Simulation summary

| formula | space group | theory | magnetic moment [μ_B/atom] |
|---|---|---|---|
| CsInSBr2 | Pmc21 | r²SCAN+rVV10 | 0.0 |